Relaxed structures from a DFT study of Si2H6 adsorbed on Ni/Si-terminated NiSi(111) precovered with 1.9 dmap per nm²

They can include metastable forms and reference structures, such as a clean host or a free molecule. Learned potentials proposed many of the starting structures, and made any amorphous part.

A slab (C15H42N3Ni56O3Si66), relaxed in rev-vdW-DF2 with the first 68 atoms held:
185
Lattice="12.7812 0 0 -2.3901 12.0786 0 0 0 27.5" pbc="T T F"
Si 12.391 1.375 6
Si 5.402 4.395 6
Si 11.195 7.415 6
Si 4.207 10.434 6
Ni 7.761 0.351 6.214
Ni 0.773 3.371 6.214
Ni 6.566 6.391 6.214
Ni -0.422 9.41 6.214
Si 2.795 2.331 6.349
Si 8.588 5.351 6.349
Si 1.6 8.37 6.349
Si 7.393 11.39 6.349
Si 8.068 2.721 6.425
Si 1.08 5.741 6.425
Si 6.873 8.76 6.425
Si -0.115 11.78 6.425
Ni 10.09 1.681 6.56
Ni 3.102 4.701 6.56
Ni 8.895 7.721 6.56
Ni 1.907 10.74 6.56
Si 5.46 0.657 6.774
Si 11.253 3.677 6.774
Si 4.265 6.697 6.774
Si 10.058 9.716 6.774
Ni 4.741 2.824 7.511
Ni 10.534 5.844 7.511
Ni 3.546 8.863 7.511
Ni 9.339 11.883 7.511
Ni 1.213 1.257 7.78
Ni 7.007 4.277 7.78
Ni 0.018 7.296 7.78
Ni 5.811 10.316 7.78
Si 7.483 0.404 8.517
Si 0.494 3.424 8.517
Si 6.288 6.443 8.517
Si -0.701 9.463 8.517
Ni 8.646 2.4 8.731
Ni 1.658 5.42 8.731
Ni 7.451 8.439 8.731
Ni 0.463 11.459 8.731
Si 10.668 1.36 8.866
Si 3.16 1.75 8.942
Si 3.68 4.379 8.866
Si 8.953 4.77 8.942
Si 9.473 7.399 8.866
Si 1.965 7.789 8.942
Si 2.485 10.419 8.866
Si 7.758 10.809 8.942
Ni 5.182 0.71 9.077
Ni 10.975 3.73 9.077
Ni 3.987 6.749 9.077
Ni 9.78 9.769 9.077
Si 6.345 2.706 9.291
Si -0.643 5.725 9.291
Si 5.15 8.745 9.291
Si -1.838 11.765 9.291
Ni -0.167 1.853 10.028
Ni 5.627 4.873 10.028
Ni -1.362 7.892 10.028
Ni 4.432 10.912 10.028
Ni 9.087 0.286 10.296
Ni 2.099 3.305 10.296
Ni 7.892 6.325 10.296
Ni 0.903 9.345 10.296
Si 8.368 2.453 11.033
Si 1.38 5.472 11.033
Si 7.173 8.492 11.033
Si 0.185 11.512 11.033
Ni 3.744 1.409 11.177
Ni 9.492 4.47 11.25
Ni 2.54 7.481 11.258
Ni 8.335 10.516 11.261
Si 5.77 0.367 11.43
Si 11.023 0.813 11.421
Si 11.515 3.41 11.398
Si 4.568 6.398 11.411
Si 10.378 9.449 11.42
Si 2.846 9.854 11.441
Ni -0.95 5.76 11.54
Si 9.824 6.841 11.46
Ni 6.022 2.726 11.558
Si 4.016 3.771 11.558
Ni 4.865 8.77 11.584
Ni -2.116 11.816 11.57
Si 1.466 1.73 11.766
Si 7.196 4.77 11.838
Si 0.241 7.756 11.754
Si 6.04 10.778 11.76
Ni 0.626 3.911 12.633
Ni -0.463 9.978 12.596
Ni 6.52 6.975 12.657
Ni 7.642 0.909 12.766
Ni 8.769 8.418 12.839
Ni 9.951 2.365 12.854
Ni 2.928 5.309 12.89
Ni 1.786 11.398 12.867
Si 3.412 1.387 13.53
Ni 11.529 0.417 13.6
Si 9.258 4.472 13.609
Si 2.174 7.401 13.619
Si 7.971 10.426 13.639
Si 6.782 2.704 13.717
Ni 10.389 6.525 13.665
Ni 3.349 9.494 13.655
Si -0.335 5.573 13.824
Ni 1.079 1.589 13.94
Ni 4.585 3.497 13.922
Ni -0.136 7.778 13.942
Ni 5.67 10.735 13.95
Si -1.718 11.419 13.928
Si 4.809 6.037 13.952
Si 5.334 8.508 13.956
Si 10.696 8.921 14.019
Si 11.857 2.685 14.112
Si 3.66 11.801 14.099
Ni 6.896 4.902 14.151
Si 9.399 0.585 14.254
Si 2.207 3.551 14.321
Si 1.18 9.63 14.254
Si 8.225 6.818 14.364
H 4.334 3.222 15.454
O 5.824 0.314 15.693
O 11.478 3.179 15.69
H 7.005 5.114 15.725
H 3.771 0.183 15.817
Si 5.545 4.319 15.941
O 8.182 7.043 16.025
H 11.501 0.376 16.192
H 9.031 3.026 16.169
N 9.472 0.951 16.305
H 10.276 5.879 16.339
N 1.135 9.782 16.341
H 7.618 1.935 16.363
H 8.94 8.943 16.403
H 3.202 10.105 16.446
H 0.445 7.785 16.544
H 2.23 7.973 16.478
H -0.339 11.323 16.459
C 2.272 12.068 16.453
H -0.962 9.643 16.573
H 5.464 11.675 16.553
C 8.651 2.131 16.675
H 2.709 5.58 16.668
H 6.404 8.859 16.679
H 7.101 10.956 16.679
C 10.888 1.046 16.82
H 0.773 1.662 16.767
C 2.293 10.58 16.849
C 11.523 2.435 16.9
H 6.141 3.345 16.919
C 8.428 8.111 16.932
C 1.297 8.399 16.868
C -0.149 10.322 16.867
C 6.484 11.822 16.934
H -0.927 5.7 17.123
Si 4.102 5.685 17.212
C 10.796 5.945 17.3
H 4.457 7.133 17.317
H 4.534 1.943 17.381
C 0.166 2.292 17.438
H 0.645 3.281 17.483
C 7.078 8.55 17.493
H 10.945 3.039 17.624
C 4.591 0.889 17.677
H 10.882 0.646 17.85
H 8.672 2.273 17.77
N 10.68 7.285 17.867
H 2.299 10.471 17.949
H 10.366 5.179 17.99
H 6.612 7.7 18.013
H 1.34 8.443 17.969
H -0.094 10.368 17.969
H 6.462 11.958 18.03
C 9.29 7.654 18.117
H 7.187 9.375 18.213
H 3.697 0.647 18.273
H 5.48 0.752 18.313
H 0.161 1.853 18.448
H 4.056 5.151 18.62
H 8.749 6.82 18.627
H 9.3 8.503 18.821
H -0.313 7.029 18.94
C -1.351 7.346 19.115
H -1.344 8.374 19.509
H 11.004 6.677 19.899

A slab (C15H42N3Ni56O3Si66), relaxed in rev-vdW-DF2 with the first 68 atoms held:
185
Lattice="12.7812 0 0 -2.3901 12.0786 0 0 0 27.5" pbc="T T F"
Si 12.391 1.375 6
Si 5.402 4.395 6
Si 11.195 7.415 6
Si 4.207 10.434 6
Ni 7.761 0.351 6.214
Ni 0.773 3.371 6.214
Ni 6.566 6.391 6.214
Ni -0.422 9.41 6.214
Si 2.795 2.331 6.349
Si 8.588 5.351 6.349
Si 1.6 8.37 6.349
Si 7.393 11.39 6.349
Si 8.068 2.721 6.425
Si 1.08 5.741 6.425
Si 6.873 8.76 6.425
Si -0.115 11.78 6.425
Ni 10.09 1.681 6.56
Ni 3.102 4.701 6.56
Ni 8.895 7.721 6.56
Ni 1.907 10.74 6.56
Si 5.46 0.657 6.774
Si 11.253 3.677 6.774
Si 4.265 6.697 6.774
Si 10.058 9.716 6.774
Ni 4.741 2.824 7.511
Ni 10.534 5.844 7.511
Ni 3.546 8.863 7.511
Ni 9.339 11.883 7.511
Ni 1.213 1.257 7.78
Ni 7.007 4.277 7.78
Ni 0.018 7.296 7.78
Ni 5.811 10.316 7.78
Si 7.483 0.404 8.517
Si 0.494 3.424 8.517
Si 6.288 6.443 8.517
Si -0.701 9.463 8.517
Ni 8.646 2.4 8.731
Ni 1.658 5.42 8.731
Ni 7.451 8.439 8.731
Ni 0.463 11.459 8.731
Si 10.668 1.36 8.866
Si 3.16 1.75 8.942
Si 3.68 4.379 8.866
Si 8.953 4.77 8.942
Si 9.473 7.399 8.866
Si 1.965 7.789 8.942
Si 2.485 10.419 8.866
Si 7.758 10.809 8.942
Ni 5.182 0.71 9.077
Ni 10.975 3.73 9.077
Ni 3.987 6.749 9.077
Ni 9.78 9.769 9.077
Si 6.345 2.706 9.291
Si -0.643 5.725 9.291
Si 5.15 8.745 9.291
Si -1.838 11.765 9.291
Ni -0.167 1.853 10.028
Ni 5.627 4.873 10.028
Ni -1.362 7.892 10.028
Ni 4.432 10.912 10.028
Ni 9.087 0.286 10.296
Ni 2.099 3.305 10.296
Ni 7.892 6.325 10.296
Ni 0.903 9.345 10.296
Si 8.368 2.453 11.033
Si 1.38 5.472 11.033
Si 7.173 8.492 11.033
Si 0.185 11.512 11.033
Ni 3.731 1.45 11.242
Ni 8.337 10.477 11.196
Ni 9.522 4.467 11.254
Ni 2.54 7.492 11.256
Si 5.752 0.393 11.413
Si 11.535 3.382 11.428
Si 4.574 6.419 11.419
Si 9.834 6.835 11.446
Si 10.366 9.435 11.425
Si 2.84 9.869 11.427
Si 11.015 0.776 11.486
Si 4.035 3.818 11.481
Ni -0.94 5.74 11.546
Ni -2.132 11.789 11.544
Ni 6.045 2.747 11.56
Ni 4.871 8.791 11.572
Si 1.443 1.712 11.748
Si 7.232 4.737 11.766
Si 0.241 7.756 11.758
Si 6.053 10.794 11.778
Ni 6.531 6.95 12.589
Ni 7.625 0.894 12.7
Ni 0.625 3.944 12.723
Ni -0.562 9.999 12.762
Ni 9.933 2.312 12.882
Ni 2.953 5.373 12.866
Ni 8.769 8.37 12.869
Ni 1.785 11.419 12.856
Si 3.401 1.395 13.617
Si 9.197 4.367 13.628
Si 2.178 7.419 13.624
Ni 3.349 9.475 13.608
Si 8.018 10.435 13.562
Ni 11.53 0.436 13.703
Ni 4.556 3.489 13.723
Ni 10.371 6.467 13.655
Si -0.35 5.62 13.837
Ni 1.066 1.743 13.924
Si 6.615 2.547 13.869
Ni -0.112 7.796 13.947
Si 5.286 8.406 13.929
Si -1.589 11.656 13.855
Ni 6.866 4.749 13.962
Si 4.917 5.897 13.971
Ni 5.677 10.649 13.956
Si 11.791 2.728 14.125
Si 10.639 8.782 14.085
Si 3.675 11.741 14.135
Si 1.212 9.668 14.248
Si 9.316 0.49 14.322
Si 2.343 3.61 14.252
Si 8.2 6.589 14.253
O 5.666 0.107 15.733
O 10.435 9.358 15.689
O 11.578 3.22 15.751
H 8.378 9.245 15.794
H 2.466 6.045 16.147
H 3.29 9.36 16.206
H 0.881 12.028 16.217
H 0.406 2.042 16.29
N 2.178 3.957 16.346
H 0.338 4.989 16.393
H 3.959 5.095 16.375
N 8.194 6.769 16.393
C 9.265 9.095 16.449
N 1.277 9.96 16.353
H -0.562 10.985 16.431
H 7.632 4.732 16.531
H 9.396 5.021 16.547
H 6.094 6.582 16.485
H 6.686 8.264 16.532
H 3.883 2.737 16.608
H 10.235 7.171 16.614
H -0.36 8.631 16.574
C -0.174 2.907 16.684
C 2.912 5.2 16.69
H 1.257 7.872 16.713
H 5.356 10.585 16.714
C 0.479 11.15 16.737
H 2.329 1.89 16.799
C 2.696 10.033 16.848
C 0.778 4.103 16.879
C 8.425 5.394 16.909
C 6.877 7.242 16.886
C 9.286 7.633 16.931
C 3.355 11.415 16.922
C 2.864 2.822 17.014
C 0.657 8.755 16.967
H 6.524 2.598 17.195
H 9.196 11.123 17.164
H 7.698 0.127 17.422
C 4.795 11.234 17.406
C 9.198 10.107 17.584
H 2.812 12.012 17.68
H 11.244 1.666 17.801
H 2.862 5.369 17.781
H 0.521 11.295 17.832
H 2.703 9.631 17.878
C 11.94 2.496 17.99
H 0.889 4.323 17.958
H 8.418 5.421 18.013
H 6.866 7.216 17.991
H 9.222 7.582 18.036
H 2.893 3 18.103
H 0.629 8.886 18.064
H 8.279 9.97 18.176
H 10.067 9.998 18.255
H 11.368 3.339 18.41
H 4.818 10.798 18.419
H -0.094 2.175 18.733
Si 6.291 2.813 18.655
H 5.741 4.191 18.867
H 5.258 1.842 19.138
H 8.919 1.254 19.63
H 9.195 3.663 19.701
Si 8.235 2.544 19.94
H 7.877 2.552 21.392

A slab (C15H42N3Ni56O3Si66), relaxed in rev-vdW-DF2 with the first 68 atoms held:
185
Lattice="12.7812 0 0 -2.3901 12.0786 0 0 0 27.5" pbc="T T F"
Si 12.391 1.375 6
Si 5.402 4.395 6
Si 11.195 7.415 6
Si 4.207 10.434 6
Ni 7.761 0.351 6.214
Ni 0.773 3.371 6.214
Ni 6.566 6.391 6.214
Ni -0.422 9.41 6.214
Si 2.795 2.331 6.349
Si 8.588 5.351 6.349
Si 1.6 8.37 6.349
Si 7.393 11.39 6.349
Si 8.068 2.721 6.425
Si 1.08 5.741 6.425
Si 6.873 8.76 6.425
Si -0.115 11.78 6.425
Ni 10.09 1.681 6.56
Ni 3.102 4.701 6.56
Ni 8.895 7.721 6.56
Ni 1.907 10.74 6.56
Si 5.46 0.657 6.774
Si 11.253 3.677 6.774
Si 4.265 6.697 6.774
Si 10.058 9.716 6.774
Ni 4.741 2.824 7.511
Ni 10.534 5.844 7.511
Ni 3.546 8.863 7.511
Ni 9.339 11.883 7.511
Ni 1.213 1.257 7.78
Ni 7.007 4.277 7.78
Ni 0.018 7.296 7.78
Ni 5.811 10.316 7.78
Si 7.483 0.404 8.517
Si 0.494 3.424 8.517
Si 6.288 6.443 8.517
Si -0.701 9.463 8.517
Ni 8.646 2.4 8.731
Ni 1.658 5.42 8.731
Ni 7.451 8.439 8.731
Ni 0.463 11.459 8.731
Si 10.668 1.36 8.866
Si 3.16 1.75 8.942
Si 3.68 4.379 8.866
Si 8.953 4.77 8.942
Si 9.473 7.399 8.866
Si 1.965 7.789 8.942
Si 2.485 10.419 8.866
Si 7.758 10.809 8.942
Ni 5.182 0.71 9.077
Ni 10.975 3.73 9.077
Ni 3.987 6.749 9.077
Ni 9.78 9.769 9.077
Si 6.345 2.706 9.291
Si -0.643 5.725 9.291
Si 5.15 8.745 9.291
Si -1.838 11.765 9.291
Ni -0.167 1.853 10.028
Ni 5.627 4.873 10.028
Ni -1.362 7.892 10.028
Ni 4.432 10.912 10.028
Ni 9.087 0.286 10.296
Ni 2.099 3.305 10.296
Ni 7.892 6.325 10.296
Ni 0.903 9.345 10.296
Si 8.368 2.453 11.033
Si 1.38 5.472 11.033
Si 7.173 8.492 11.033
Si 0.185 11.512 11.033
Ni 9.536 4.444 11.209
Ni 2.54 7.489 11.246
Ni 8.31 10.503 11.242
Ni 3.728 1.449 11.277
Si 5.765 0.384 11.408
Si 11.586 3.409 11.417
Si 4.038 3.817 11.426
Si 4.553 6.415 11.416
Si 10.336 9.439 11.421
Si 11.028 0.794 11.46
Si 9.815 6.831 11.467
Ni 4.833 8.772 11.513
Si 2.841 9.859 11.454
Ni 6.067 2.742 11.561
Ni -0.924 5.78 11.586
Ni -2.14 11.79 11.552
Si 0.256 7.761 11.736
Si 1.423 1.727 11.785
Si 7.244 4.751 11.779
Si 6.022 10.782 11.877
Ni 7.73 0.902 12.647
Ni 0.722 3.949 12.618
Ni 6.435 6.937 12.668
Ni -0.583 9.96 12.741
Ni 9.968 2.375 12.812
Ni 2.989 5.358 12.854
Ni 8.738 8.391 12.869
Ni 1.733 11.366 12.861
Si 3.39 1.361 13.645
Ni 4.574 3.429 13.608
Si 9.191 4.396 13.591
Si 2.183 7.365 13.624
Si 8.083 10.508 13.591
Ni 11.56 0.517 13.706
Ni 10.284 6.477 13.669
Si 5.417 8.632 13.733
Ni 3.32 9.461 13.677
Si -1.551 11.678 13.836
Si 6.535 2.42 13.895
Ni -0.164 7.596 13.892
Si 3.717 11.831 13.879
Ni 1.078 1.796 13.998
Si 11.874 2.893 14.04
Ni 6.87 4.657 13.966
Si -0.602 5.366 13.967
Si 4.865 5.724 14.122
Si 10.621 8.738 14.103
Si 1.103 9.522 14.237
Ni 5.776 10.82 14.187
Si 9.377 0.765 14.332
Si 2.442 3.623 14.255
Si 8.112 6.575 14.296
O 4.446 6.25 15.692
O 10.384 9.215 15.718
H 7.119 0.794 15.894
O 9.147 1.198 15.96
H 1.281 11.92 16.129
H 4.652 3.478 16.233
H 7.99 9.549 16.188
H 9.601 4.087 16.281
H 1.998 5.918 16.251
N 0.949 9.842 16.329
H 2.756 10.936 16.287
N 2.593 3.9 16.362
H 0.667 4.746 16.435
H -0.891 7.969 16.372
H 5.951 8.441 16.389
H -0.852 10.944 16.429
H 1.132 2.369 16.531
H 2.58 8.509 16.534
N 6.148 10.538 16.541
H 8.139 11.297 16.523
C 7.927 0.897 16.647
H 2.82 1.829 16.725
C -1.431 8.881 16.706
H 4.436 9.31 16.684
C 1.727 11.063 16.651
C 1.685 4.999 16.759
H 6.623 4.975 16.762
H 0.985 7.786 16.843
C 7.597 10.38 16.787
C 3.998 4.106 16.862
C 4.532 5.538 16.921
C 5.501 9.279 16.94
C -0.432 10.037 16.893
C 2.109 2.631 16.963
H 7.476 2.967 17.008
C 1.597 8.682 16.994
H 11.933 1.351 17.153
H 11.44 5.266 17.383
C 5.622 11.643 17.376
Si 10.391 4.21 17.537
C 5.96 5.502 17.466
C 7.536 2.03 17.579
H 3.907 6.116 17.631
H 6.347 6.523 17.58
H 1.723 11.228 17.743
H 4.601 11.385 17.701
H 9.861 7.79 17.821
H 4.031 3.717 17.897
H 1.695 5.131 17.856
H 7.77 10.157 17.86
H 6.543 1.83 18.015
C 10.613 8.571 18.003
H 5.626 9.102 18.029
H -0.288 10.238 17.972
H 2.027 2.752 18.057
H 1.704 8.891 18.073
Si 11.364 2.187 18.25
H 6.243 11.739 18.289
H 8.254 2.152 18.403
H 5.999 5 18.446
H 10.101 9.47 18.381
H 9.482 4.669 18.641
H -1.468 8.214 18.775
H 10.385 1.363 19.025
H -0.305 2.512 19.207

A slab (C15H42N3Ni56O3Si66), relaxed in rev-vdW-DF2 with the first 68 atoms held:
185
Lattice="12.7812 0 0 -2.3901 12.0786 0 0 0 27.5" pbc="T T F"
Si 12.391 1.375 6
Si 5.402 4.395 6
Si 11.195 7.415 6
Si 4.207 10.434 6
Ni 7.761 0.351 6.214
Ni 0.773 3.371 6.214
Ni 6.566 6.391 6.214
Ni -0.422 9.41 6.214
Si 2.795 2.331 6.349
Si 8.588 5.351 6.349
Si 1.6 8.37 6.349
Si 7.393 11.39 6.349
Si 8.068 2.721 6.425
Si 1.08 5.741 6.425
Si 6.873 8.76 6.425
Si -0.115 11.78 6.425
Ni 10.09 1.681 6.56
Ni 3.102 4.701 6.56
Ni 8.895 7.721 6.56
Ni 1.907 10.74 6.56
Si 5.46 0.657 6.774
Si 11.253 3.677 6.774
Si 4.265 6.697 6.774
Si 10.058 9.716 6.774
Ni 4.741 2.824 7.511
Ni 10.534 5.844 7.511
Ni 3.546 8.863 7.511
Ni 9.339 11.883 7.511
Ni 1.213 1.257 7.78
Ni 7.007 4.277 7.78
Ni 0.018 7.296 7.78
Ni 5.811 10.316 7.78
Si 7.483 0.404 8.517
Si 0.494 3.424 8.517
Si 6.288 6.443 8.517
Si -0.701 9.463 8.517
Ni 8.646 2.4 8.731
Ni 1.658 5.42 8.731
Ni 7.451 8.439 8.731
Ni 0.463 11.459 8.731
Si 10.668 1.36 8.866
Si 3.16 1.75 8.942
Si 3.68 4.379 8.866
Si 8.953 4.77 8.942
Si 9.473 7.399 8.866
Si 1.965 7.789 8.942
Si 2.485 10.419 8.866
Si 7.758 10.809 8.942
Ni 5.182 0.71 9.077
Ni 10.975 3.73 9.077
Ni 3.987 6.749 9.077
Ni 9.78 9.769 9.077
Si 6.345 2.706 9.291
Si -0.643 5.725 9.291
Si 5.15 8.745 9.291
Si -1.838 11.765 9.291
Ni -0.167 1.853 10.028
Ni 5.627 4.873 10.028
Ni -1.362 7.892 10.028
Ni 4.432 10.912 10.028
Ni 9.087 0.286 10.296
Ni 2.099 3.305 10.296
Ni 7.892 6.325 10.296
Ni 0.903 9.345 10.296
Si 8.368 2.453 11.033
Si 1.38 5.472 11.033
Si 7.173 8.492 11.033
Si 0.185 11.512 11.033
Ni 3.719 1.44 11.261
Ni 9.531 4.469 11.251
Ni 2.535 7.49 11.257
Ni 8.332 10.51 11.265
Si 5.73 0.364 11.432
Si 11.021 0.807 11.433
Si 11.569 3.415 11.399
Si 4.044 3.8 11.434
Si 4.557 6.41 11.419
Si 10.358 9.429 11.43
Si 2.843 9.857 11.445
Si 9.829 6.84 11.478
Ni 4.855 8.761 11.542
Ni 6.054 2.714 11.552
Ni -0.927 5.775 11.601
Ni -2.144 11.79 11.553
Si 7.24 4.725 11.732
Si 1.424 1.715 11.822
Si 0.244 7.764 11.758
Si 6.043 10.768 11.75
Ni 0.726 3.914 12.596
Ni -0.476 9.958 12.613
Ni 7.62 0.903 12.709
Ni 6.422 6.948 12.708
Ni 9.951 2.367 12.818
Ni 2.967 5.336 12.81
Ni 8.736 8.394 12.876
Ni 1.753 11.366 12.894
Ni 11.485 0.459 13.638
Si 3.358 1.356 13.636
Ni 4.546 3.389 13.631
Si 9.15 4.387 13.628
Si 2.186 7.333 13.627
Ni 3.355 9.428 13.633
Si 7.986 10.471 13.65
Ni 10.299 6.475 13.704
Si 5.42 8.595 13.839
Si 6.612 2.534 13.869
Ni 6.832 4.711 13.894
Ni -0.155 7.642 13.94
Ni 5.681 10.77 13.918
Si -1.721 11.47 13.888
Si 11.897 2.849 13.956
Si -0.512 5.38 13.968
Si 10.704 8.869 13.97
Ni 1.054 1.68 14.103
Si 4.793 5.689 14.098
Si 3.649 11.746 14.081
Si 9.305 0.672 14.28
Si 2.348 3.646 14.306
Si 8.1 6.604 14.253
Si 1.185 9.534 14.258
O 5.898 0.163 15.691
H 2.275 4.156 15.723
O 4.558 6.193 15.704
O 8.899 1.118 15.825
H 3.851 0.182 15.961
H 8.242 8.956 16.244
H 6.092 4.953 16.337
N 7.934 6.855 16.31
N 1.178 9.693 16.345
Si 0.882 1.882 16.375
H 6.115 7.932 16.423
H 9.733 7.97 16.355
H 0.49 7.686 16.518
H 2.269 7.87 16.531
H -0.932 9.627 16.473
H 3.251 9.998 16.533
H -0.249 11.275 16.472
C 2.383 11.983 16.517
H 8.095 4.753 16.641
H 9.641 5.638 16.609
C 5.546 5.858 16.679
C 8.697 8.07 16.707
C -0.108 10.252 16.842
C 8.597 5.68 16.946
C 6.541 7.019 16.87
C 1.322 8.306 16.881
C 2.331 10.486 16.892
H 7.101 10.86 16.935
H 0.129 0.714 16.983
H 10.624 0.974 16.962
C 9.525 0.938 17.094
H 2.215 1.807 17.091
H 11.308 4.063 17.071
H 4.965 1.845 17.431
Si -0.099 3.698 17.54
H 0.703 4.965 17.506
H 9.383 3.033 17.571
H 5.607 11.603 17.56
C 6.707 11.644 17.629
C 4.894 0.794 17.746
H 4.078 4.738 17.791
H 8.68 8.167 17.805
H 6.684 7.204 17.95
H -0.103 10.257 17.946
C 9.066 2.072 17.996
C 4.815 5.532 17.976
H 8.557 5.792 18.043
H 1.312 8.349 17.983
H 2.281 10.375 17.991
H 7.967 2.058 18.073
H 5.8 0.536 18.318
H 4.28 6.42 18.35
H 4.014 0.684 18.398
H 8.994 10.488 18.589
H 5.52 5.193 18.751
H 11.418 0.171 18.873
H 9.491 1.966 19.003
H -0.243 3.329 18.993
N 7.098 11.405 19.011
H 6.698 9.294 19.063
C 8.54 11.316 19.183
H 5.331 10.374 19.475
C 6.421 10.248 19.569
H 8.774 11.145 20.244
H 6.668 10.149 20.636
